Calculated properties

| Crystal | Symmetry | System | Functional | Average volume per atom [Å^3/atom] |
|---|---|---|---|---|
| hexagonal AlHf₄C₂Te | P6̄m2, no. 187 | - | MACE-MPA-0 (machine-learned potential) | 17 |
| NiPtAg2O4 | P2/m | -3% uniaxial strain along [010] | DFT-PBEsol | 12 |
| orthorhombic Cs₂SICl₃Br₂ | Fmm2, no. 42 | - | DFT-PBEsol | 33 |
| trigonal TiSSe | P3m1, no. 156 | - | HSE06+D3(BJ) | 20 |
| monoclinic Li₄K₄Te₃Se | Pm, no. 6 | - | DFT-HSE06 | 28 |
| hexagonal CuAuLa₂Ge₂ | P6̄m2, no. 187 | - | DFT-PBEsol | 22 |
| trigonal B₂Al₄P₃As₃ | P3m1, no. 156 | - | DFT (LDA) | 18 |
| cubic Hg₃MgO₄ | P4̄3m, no. 215 | - | DFT-r2SCAN | 16 |